- orthorhombic PdS2 in Pbca: r2SCAN+rVV10 energy of formation -0.3 eV per atom [observed: formation enthalpy = -18.7 kcal/mol (298 K)]